First-principles data

tetragonal Ru4NiSc5 (P4/mmm, No. 123) / r²SCAN / calculated band gap: 0.00 eV
trigonal SrBa2 (P-3m1, No. 164) / r²SCAN / calculated band gap: 0.00 eV
Y6Cu2Al (Immm) / r²SCAN / resistivity times mean free path along worst axis: 36.6 ×10⁻¹⁶ Ω m²
orthorhombic CdNaK2Br5 (Cmc21, No. 36) / r²SCAN+rVV10 / volume: 30.3 Å³/atom